Q: What does GGA-PBEsol give for Rb2SnBr2I2 (space group I4/mmm) (on the lattice of Rb2GeBr2I2)?
A: The harmonic mean of the directional hole effective masses is 0.050 m₀, the G<sub>VRH</sub> is 6.30 GPa, the isotropic Young's modulus in the Voigt–Reuss–Hill (VRH) scheme is 17.44 GPa, the elastic constant C<sub>11</sub> is 68.39 GPa and the elastic constant C<sub>12</sub> is 10.85 GPa.